Computed values

Crystal, System, Method, Remark, Reduction in lattice thermal conductivity at 300 K [%], Thermal resistivity increment ΔW (300 K) [m K/kW]
zincblende SiC, "Mn_Si, charge state +1, 2 unpaired electrons, free-carrier scattering neglected, defect concentration 1 × 10²⁰ cm⁻³", HSE06 (partly with r2SCAN force constants) + T-matrix and Boltzmann transport, "the same calculation in r2SCAN missed its lab check on dopants that give free carriers; the defect's scattering is probably a little low; leaves out scattering by the defect's spin or reorientation; may not be converged in the phonon mesh; from a small supercell, whose images affect the defect strongly", 48, 1.7